Simulation summary

| crystal | space group | method | magnetisation [T] | spin polarisation at Fermi level [%] | lab value |
|---|---|---|---|---|---|
| MgTi₂CrIr₂Al₂ | P4̄m2 | r2SCAN meta-GGA | 0.10 | 98 | - |
| Ba₈RhIr₂ | C2/m | r2SCAN+rVV10 | 0.017 | -8 | - |
| La₄Ag | I4/mmm | r2SCAN meta-GGA | 0.074 | 5 | - |
| Th2Zn17-type Gd₂Co₁₇ | - | r2SCAN meta-GGA | 0.69 | -68 | saturation magnetisation = 0.754 T (Th2Zn17 type) |